wurtzite-structure ZnO containing 25 at.% lithium and 25 at.% aluminum relative to total cations, σ = 0, single SQS configuration, Zn$_{24}$Li$_{12}$Al$_{12}$O$_{48}$
functional: GGA-PBEsol
remark: not checked against measurements
electromechanical coupling kt²: 10.4 %

W(C$_{2}$H$_{5}$)(ads) → W(ads) + C$_{2}$H$_{5}$(ads) on W(110)
functional: harmonic transition-state theory on rev-vdW-DF2
remark: this method missed its lab check on barriers
log10 of the forward rate constant in s⁻¹ (200 °C): 9.0
log10 of the forward rate constant in s⁻¹ (300 °C): 9.7
log10 of the forward rate constant in s⁻¹ (400 °C): 10.1
log10 of the backward rate constant in s⁻¹ (300 °C, per site at unit coverages): 7.7

reaction CoCp(CO)* → Co(CO)* + (Cp)* on Co/Si-terminated CoSi(100)
functional: harmonic transition-state theory on RPBE//rev-vdW-DF2
log10 of the forward rate constant in s⁻¹ (200 °C): -0.3
log10 of the forward rate constant in s⁻¹ (300 °C): 2.2
log10 of the forward rate constant in s⁻¹ (400 °C): 3.9
log10 of the backward rate constant in s⁻¹ (300 °C, per site at unit coverages): 8.8

gaseous V(SiH3)Cl3⁺, triplet, rearranged, cation of: trichloro(silyl)vanadium
functional: r²SCAN-D4//ωB97X-D3(BJ)
remark: the singlet is spin-contaminated, so the true gap is probably about twice this
electronic energy of the singlet relative to the triplet: 0.38 eV

low quartz (silicon dioxide), complex formed by a substitutional arsenic impurity at the silicon site and the oxygen vacancy, spin state with total moment 1 μB for defect charge 0 and 0 μB for defect charge -1
functional: r²SCAN
remark: such values missed their lab check
emission width at 0 K (hole capture at charge -1): 0.60 eV

CO on the (321) surface of molybdenum
functional: detailed balance with unit sticking on r²SCAN+rVV10//rev-vdW-DF2
remark: the same calculation in rev-vdW-DF2 missed its lab check on binding energies
log10 of the desorption rate constant in s⁻¹ (200 °C): -9.3
log10 of the desorption rate constant in s⁻¹ (300 °C): -4.9
log10 of the desorption rate constant in s⁻¹ (400 °C): -1.8

amorphous Al$_{2}$O$_{3}$ with a surface OH density of 7.2 nm⁻², C atom (in C2F3O2; bonded to 3 F and C) of reacted CF3COOH (split into C2F3O2 (on Al) and H (on O)), θ = 0.90 nm⁻²
functional: r²SCAN+rVV10
remark: one small patch, and a learned potential made the glass; the surface is metastable, as it has a lower form; other products may be lower
shortest bond length C-F: 1.33 Å
longest bond length C-F: 1.35 Å
bond length C-C: 1.55 Å
height above the adsorbate-free surface's top heavy atom: 1.6 Å

gaseous CHF2CN⁺, doublet, cation of: difluoroacetonitrile
functional: ωB97X-D3(BJ)
C-F bond length: 1.294 Å
C-H bond length: 1.208 Å
C-C distance: 1.451 Å
C-N bond length: 1.183 Å

amorphous In-Ga-Zn oxide (In:Ga:Zn = 5:1:6), O atom (bonded to 2 In and 1 Zn; 2.49 Å from the defect) at an O vacancy (charge +2; the missing O was bonded to 3 In; nearest metals In at 2.3 Å, In at 2.5 Å, In at 3.0 Å, In at 3.2 Å and In at 3.3 Å)
functional: LAK on r²SCAN geometries
remark: such values missed their lab check; a learned potential made the glass; includes a lasting rearrangement of the glass
quadrupole coupling C_Q of ¹⁷O: 4.73 MHz

Si substituting for Mo at the metastable form of the coincidence interface of tetragonal MoSi2(110) with O-terminated α-quartz SiO2(0001), 9:7 surface-cell coincidence at 19° rotation, SiO$_{2}$ strained by 4.4% and 4%, one antisite atom per 1.59 nm²
functional: RPBE
remark: the same calculation in r2SCAN missed its lab check; an idealized interface, with no sites tried inside the SiO2; the partner has distorted; the clean interface may be only metastable; the conductor would break within itself first; the fracture surfaces are metastable; the bare oxygen-rich face may have a lower form
Rice-Wang change in the work of separation per antisite atom (negative if embrittling) (antisite atom on the MoSi2 fracture surface): -0.11 eV

product adduct in the gas-phase ligand-exchange reaction of HfF$_{4}$ with AlI$_{3}$ to give HfF$_{3}$I and AlFI$_{2}$, spin multiplicity 1
functional: ωB97M-V//ωB97X-D3(BJ)
remark: not checked against measurements
enthalpy at 298 K relative to the separated reactants: -138.5 kJ/mol

B–Cs pair (neutral atoms, isolated), lowest electronic state found, positive when Cs carries the partial positive charge
functional: scalar-relativistic r²SCAN
dipole moment (0.6 Å apart): 0.51 D
dipole moment (0.7 Å apart): -1.99 D
dipole moment (0.8 Å apart): -0.19 D
dipole moment (0.9 Å apart): 0.39 D
dipole moment (1 Å apart): 4.01 D
dipole moment (1.1 Å apart): 4.98 D

amorphous MoO$_{3}$ with 4.1 × 10¹⁴ OH/cm² (model of Mo native oxide), reaction HfI4 → HfI3* + I*, slab cell with a surface area of 1.46 nm²
functional: r²SCAN+rVV10
remark: one patch of a glass that a learned potential made; the path is probably at a poor site
length of the new Hf-O bond in the product: 1.97 Å
length of the new I-Mo bond in the product: 2.71 Å

interstitial In atom in normal-density a-SiO$_{2}$ generated by bond switching, defect charge +3, E$_{F}$ at mid-gap, mean over cells (lowest-energy site in each)
functional: HSE06 on r²SCAN geometries
remark: not checked against measurements; the glass is a bond-switching model
solution energy (against a free In atom): 4.24 eV

interstitial S inside the layer in free-standing monolayer WS2 (2H) under 2% biaxial tension
functional: r²SCAN+rVV10 with spin–orbit coupling
remark: the same atoms are lower as another defect; one charge is never the lowest in HSE06 (negative U); such values missed their lab check
transition level above valence band (0/-1): 1.94 eV
transition level below conduction band (0/-1): -0.52 eV
transition level relative to the vacuum level (0/-1): -3.85 eV

silicon-I, hydrogen at an interstitial site, charge 0, spin 1/2, about D3d symmetry, nucleus: Si with 1 H at 1.62 Å and 3 Si at 2.32 Å, with the most spin, mean of 2 alike
functional: PBEsol on HSE06 geometries
remark: this charge is never the stable one; probably depends on the cell's size; the isotropic part lacks core polarization
isotropic ²⁹Si hyperfine coupling a: -65.5 MHz
axial ²⁹Si hyperfine coupling b (A∥ = a + 2b): -16.4 MHz